Calculated properties

Formula; Symmetry; Case; Functional; Remark; Result
interstitial C near the interface of SiO2 on Si3N4; -; 1.3 Å into the amorphous SiO2 from interface 2, bonded to 1 N + 1 O + 1 Si at charge +2, bonded to 1 O + 2 Si at charge -2; HISS; "one site in one model; the defect moves or rebonds away from this site; its depth differs with its charge; the same calculation in HSE06 missed its lab check"; "effective correlation energy U for defect charge q = +1 -0.98 eV; effective correlation energy U for defect charge q = 0 3.26 eV"
single Pt atom adsorbed on Cu(110) at a biaxial strain of −3%; -; -; transition-state theory on PBEsol with r²SCAN+rVV10's prefactor; "not checked against measurements; the adatom is metastable, as it's lower once it enters or rearranges the surface"; "per-path rate constant for hopping in the direction with the second-lowest barrier at 25 °C 3.8e-23 s⁻¹; per-path rate constant for hopping in the direction with the second-lowest barrier at 100 °C 3.8e-16 s⁻¹; per-path rate constant for hopping in the direction with the second-lowest barrier at 250 °C 3.6e-08 s⁻¹; per-path rate constant for hopping in the direction with the second-lowest barrier at 400 °C 0.00095 s⁻¹"
tantalum; Im-3m; cobalt–vacancy defect pair (Co_Ta–Va_Ta), ground-state configuration along the migration path; r²SCAN; -; "m_loc (solute) 1.3 μB; defect-induced change in total magnetic moment 0.3 μB"
bare W(110); -; Ru atom (bonded to 6 C, and to 4 W of the surface) of intact adsorbed RuCp2, coverage 0.88 per nm²; RPBE ΔSCF on r²SCAN+rVV10 geometries; "not checked against measurements; partly dissociated, with a bond stretched by over 18%; less sure for a transition metal in a compound"; core-level Ru 3d5/2 binding-energy shift (relative to Ru bonded to 10 C in gaseous RuCp2, after adding the adsorbate-free surface's work function) -1.17 eV
Mn adatom on single-layer 1T-SnS2; -; surface reaction allowed; HSE06+D3(BJ)//r²SCAN+rVV10; "the same calculation in r2SCAN+rVV10 missed its lab check; it reacts with the surface, and a lower structure may well be missing"; binding energy relative to the free atom (positive = bound) 3.03 eV
HfSiO4; I41/amd; Ni on Hf's site, net spin 3 μB at charge +1 and 2 μB at charge 0; DD-r²SCAN + one-dimensional multiphonon theory with HSE06 coupling; such values missed their lab check badly, and real capture can be far faster; direct non-radiative multiphonon capture cross-section for holes at 300 K, defect initially in charge state 0 1.6e-16 cm²
hydroxylated monoclinic HfO2(001), with 7.6 bridging OH per nm²; -; "Mo atom (in F5Mo; bonded to 5 F, and to O of the surface) of reacted MoF6 (split into F5MoO (with O from the slab, on Hf) and F (on Hf)), coverage 0.95 per nm²"; r²SCAN+rVV10; other products may be lower; "shortest Mo–F bond 1.85 Å; Mo-F bond length (max) 2.15 Å; d(Mo–O_surf) 1.66 Å; Δz above the uppermost heavy atom of the adsorbate-free surface 2.8 Å"
bixbyite In2O3; Ia-3; Mo on In's site next to interstitial F, charge +1, spin 1/2, on the In site with 6 O at a mean 2.19 Å, about C1 symmetry, nucleus: Mo with 6 O at 1.85 to 2.18 Å and 1 F at 2.07 Å, part of the defect and with the most spin; HSE; not checked against measurements; "⁹⁵Mo quadrupolar coupling constant CQ -4.88 MHz; quadrupole asymmetry parameter 0.48"
the gas-phase dissociation Cr(CO)4(PH3) → Cr(CO)3(PH3) + CO; -; -; r²SCAN-D4//ωB97X-D3(BJ); not checked against measurements; BDE at 0 K 1.94 eV
one Xe atom on free-standing monolayer h-BN with a triangular 16-atom hole (ten B and six N) whose 12 rim atoms are replaced by O; -; the relaxed defect's two sides differ, and one is called the upper, in its physisorption well on the upper side; HSE06-D3(BJ) on r²SCAN+rVV10 geometries; -; calculated Eg at Γ (112-atom periodic sheet) 6.05 eV
B in place of one Al atom in the top plane of the Al-terminated NiAl(100) surface; -; -; r²SCAN+rVV10 on rescaled rev-vdW-DF2 geometries; the same calculation in rev-vdW-DF2 missed its lab check on pure metals; segregation energy relative to the equivalent site 5.7 Å below the surface (negative if this site is favored) -1.27 eV
a-Ga-Zn-O (cation ratio Ga:Zn = 2:1); -; "Ga atom (bonded to 4 O; 3.75 Å from the defect) at an O vacancy (charge +2; the missing O was bonded to 2 Ga and 1 Zn; nearest metals Zn at 2.2 Å, Ga at 2.7 Å, Ga at 3.3 Å, Ga at 3.5 Å and Zn at 3.5 Å)"; r²SCAN; "such values missed their lab check; a learned potential made the glass"; "nuclear quadrupole coupling constant C_Q of ⁷¹Ga -13.6 MHz; η (EFG) 0.84"
bare rutile GeO2(110); -; ordered monolayer of the amine C10H6F17N (R-NH2 → RNH2*, R = 1H,1H,2H,2H-perfluorodecyl), 2.8 molecules per nm², 1 per cell; rev-vdW-DF2; "this kind of calculation missed its lab check; sensitive to the slab's thickness; such tilts were far too large"; θ_tilt of the chains (vs surface normal) 46 deg
Ge(100)-(2×1), with one SH and one H on each dimer, and every SH on the same side of the row; -; etch step (*Ge)2(*GeH)Ge(SH) + HF(g) → (*Ge)2(*GeH)GeF + H2S(g) (HF replacing SH), at the Ge that starts bonded to S at 2.27, Ge at 2.45, Ge at 2.46 and Ge at 2.51 Å, whose 2.27 Å bond breaks, 1.28 nm² cell; HSE06-D3(BJ)//r²SCAN+rVV10; not checked against measurements; "adsorption energy ΔE_ads of the unreacted species (more negative = more strongly bound) -0.44 eV; reaction energy ΔEr (free reactants → free products) 0.32 eV; reaction energy from separated reactants to adsorbed products 0.01 eV; desorption energy of the gas-phase product 0.31 eV"
amorphous phase of In-Ga-Zn-O with 1:2:1 cation stoichiometry; -; "In atom (bonded to 6 O; 3.53 Å from the defect) at an O vacancy (charge 0; the missing O was bonded to 1 In, 1 Ga and 1 Zn; nearest metals In at 1.3 Å, Ga at 1.7 Å, Zn at 3.2 Å, In at 3.4 Å and Zn at 3.5 Å)"; LAK on r²SCAN geometries; "such values missed their lab check, which had only other elements; a learned potential made the glass; includes a lasting rearrangement of the glass"; QCC C_Q for In-115 223 MHz
reactant complex of the gas-phase oxidative addition Ru(acac)2(CO) + CH3OH → RuH(CH3O)(acac)2(CO); -; "singlet; acac: acetylacetonate"; r²SCAN-D4//ωB97X-D3(BJ); not checked against measurements; enthalpy relative to the separated reactants at 298 K -84.3 kJ/mol
the reaction Ta(CH3O)5(NH3)* → Ta(CH3OH)(CH3O)4(NH2)* on N-terminated ε-TaN(10-11); -; -; RPBE//rev-vdW-DF2; this method puts whole depositions too far uphill; reaction energy with each species adsorbed separately 0.35 eV
O-vacancy defect near the interface of an amorphous La2O3 film on amorphous HfO2; -; d = 4.3 Å from interface 1 into a-HfO2, local coordination 3 × Hf; HISS; "one site in one model; the same calculation in HSE06 missed its lab check"; defect level (+1/0) above EV of a-La2O3 3.64 eV
CH3OH* → CH3O* + H* on Ru(0001) already carrying 2.0 × 10¹⁴ CH2CHCHCH2/cm²; -; surface cell area 1.02 nm²; rev-vdW-DF2; this method missed its lab check on clean surfaces' barriers; "activation energy from the adsorbed reactant 0.53 eV; Ea of the reverse step, with the products adsorbed apart as the reference 1.13 eV"
hydrolytic cleavage of the Si-O linkage of Si(CF3)(OH)2-OSiH3 by H3O⁺(aq) (cluster model, low-k film or silane monolayer); -; 3 additional explicit water molecules, 1 M etchant, associative mechanism; r²SCAN-D4/SMD//B3LYP-D4; "this method missed its lab check; probably too high, as the hydronium must stay beside the bond"; ΔG(separated reactants → product complex) at 25 °C 50.3 kJ/mol
zirconium nitride; Fm-3m; B bound to the N vacancy, B–Zr coordination number 6, E_f(V_N) included, reference states: rhombohedral α-B and elemental N; r²SCAN; not checked against measurements; solution energy without ZPE correction 2.22 eV
amorphous Al3O3N; -; reaction Al-O + NH3 → Al-NH2 + H-O of one molecule with one Al-O bond, at one 1.86 Å bond picked as typical, with the attacked Al bonded to 5 O and 1 N, and the leaving O to 3 Al at angles of 129° and 140° to the bond, with the molecule beside it, before it reacts; r²SCAN+rVV10; "a learned potential made the glass; other bonds change too"; "net charge on the attacked Al by Bader partitioning 2.51 e; Bader charge of the leaving oxygen -1.66 e; QTAIM charge of the molecule's N atom -1.43 e; AIM charge on the hydrogen atom being transferred 0.37 e"
CH3CH2OH* → CH3CHOH* + H* on Mo(110) already carrying 1.7 × 10¹⁴ C6H6/cm²; -; surface cell area 1.75 nm²; RPBE//rev-vdW-DF2; not checked against measurements; reaction energy with each species adsorbed separately 0.00 eV
ruthenium aluminide; Pm-3m; titanium diffusion by exchange with a vacancy, solute Ti substituted for Ru plus an Ru vacancy as the starting pair, whose minimum-energy configuration has Ti on the Al site, rich conditions bounded by the pure elements or by vacancies forming spontaneously, ignoring competing phases; RPBE on r²SCAN geometries; "the same calculation in r2SCAN missed its lab check; an upper bound; diffusion in real samples may be far faster"; "Ea for diffusion, equilibrium cv, Ru-rich 3.52 eV; Ea for diffusion, equilibrium cv, Al-rich 2.25 eV"
amorphous La2Si2O7; -; one H2 molecule, at one cell's lowest site, centred 2.55 Å from the nearest atom of the undisturbed glass, closest contact H to O 2.25 Å; PBE0-D3(BJ) on r²SCAN+rVV10 geometries; "not checked against measurements; a learned potential made the glass"; incorporation energy relative to the isolated gas species (negative if bound) -0.09 eV
elementary step TaBr5* → TaBr4* + Br* on the Si termination of TaSi2(10-12) at 7.9 nm⁻² Cl precoverage; -; surface cell area 1.53 nm²; optB88-vdW//rev-vdW-DF2; "the same calculation in rev-vdW-DF2 missed its lab check on clean surfaces' barriers; the surface itself rearranges; the layer rearranges into a lower form than its reference; counts from the reactant's rearranged layer; the top may be too high, as its layer is in a higher form than the reactant's; may include a further rebuilding of the surface"; activation energy from the adsorbed reactant 1.11 eV
non-crystalline InGaZnO4 carrying 6.9 OH per nm² of surface; -; "C atom (bonded to 3 H and Pt; one of 3 alike) of intact adsorbed Pt(MeCp)Me3, areal coverage of 0.86 per square nanometer"; PBEsol ΔSCF on r²SCAN+rVV10 geometries; "not checked against measurements; one small patch, and a learned potential made the glass; the surface is metastable, as it has a lower form; partly dissociated, with a bond stretched by over 18%; a bond of the surface opens"; core-level C 1s binding-energy shift (relative to C bonded to 3 H and Pt in gaseous Pt(MeCp)Me3) -0.52 eV
(101) face of alpha-cristobalite SiO2 carrying 4.9 hydroxyls per square nanometre as single silanols; -; "surface O atom (bonded to Si, and to In of the adsorbate; 0.4 Å below the adsorbate-free surface's top heavy atom) beside the adsorbed product of the step O-InCl2* + Sb(SiMe3)3 → O-InCl(Sb(SiMe3)2)* + SiMe3Cl (earlier: InCl3 monomer binds at O-H and loses Cl as HCl), areal coverage of 0.61 per square nanometer"; r²SCAN ΔSCF on r²SCAN+rVV10 geometries; "its lab check passed, but had no case like this; the product may have lower forms; less sure, as electrons probably drifted into a level that the hole pulls down"; "EB(O 1s) (adsorbate-free surface E_vac = 0, calibrated to one experimental line) 536.04 eV; oxygen 1s core-electron binding energy shift (ΔCEBE) from the same level in the substrate -1.93 eV; final-state (screening) contribution to the O 1s binding energy shift from the substrate line -0.88 eV"
aluminum phosphide; F-43m; sheared along [1-10] on (111), cell otherwise free to relax; r²SCAN; on a k-mesh that may miss the band edges; calculated band-gap energy under 38.5% shear deformation 0.00 eV
the reactant complex of the gas-phase ligand exchange AlHCl2 + BH3 → AlH2Cl + BH2Cl; -; singlet; ωB97X-D3(BJ); -; "Al-Cl bond length (bond that breaks during the reaction) 2.07 Å; Mayer bond order (MBO) of the Al–Cl bond cleaved during the reaction 1.26; B-H bond length (bond that breaks during the reaction) 1.29 Å; Mayer bond order (MBO) of the B–H bond cleaved during the reaction 0.50; Al–H distance (bond formed in the reaction) 1.73 Å; Mayer bond order of the Al–H bond formed in the reaction 0.45"
reaction of H3PO4 with the hafnium silicate model compound Hf(OSiH3)2(OH)-OSiH3 to break the Hf–O bond under aqueous conditions; -; explicit solvation by 3 further H2O, 1 mol dm⁻³ etchant, mechanism in which the metal first coordinates the new ligand; ωB97M-V/SMD//B3LYP-D4; "this method missed its lab check; the change with temperature is unreliable; the metal has fewer neighbors than in many solids, so may react far more easily than its film; the metal may hold too few waters; ωB97M-V's barriers on metals are below measured ones; forms with a further bridge, which can be much lower, were left out"; "ΔG‡(80 °C, largest rise from reactants or any earlier minimum) 57.8 kJ/mol; log₁₀(k_TST/s⁻¹) per bond (80 °C, [etchant] = 1 M) 4.3; ΔG‡(160 °C, largest rise from reactants or any earlier minimum) 59.1 kJ/mol; log₁₀(k_TST/s⁻¹) per bond (160 °C, [etchant] = 1 M) 5.8"
molybdenum monocarbide; P-6m2; beryllium diffusion by exchange with a vacancy, Mo-substitutional, in a pair with V_Mo, rich limits at Δμi = 0 or zero vacancy formation energy, whichever is reached first, without other compounds; optB86b-vdW on r²SCAN geometries; "the same calculation in r2SCAN missed its lab check; diffusion in real samples may be far faster"; "Ea for diffusion, equilibrium cv, Mo-rich 8.24 eV; Ea for diffusion, equilibrium cv, C-rich 7.79 eV"